| formula | system | method | average nearest-neighbour interatomic distance [Å] | vertical distance between the top and bottom atoms [Å] | nearest-neighbor distance between a substituted site and the rest of the film [Å] |
|---|---|---|---|---|---|
| CoPt3Ni3 | (010) film, about 7 Å thick (on the ordered crystal's own axes), with Pd for the outermost Pt | DFT (PBEsol) | 2.477 | 5.875 | 2.528 |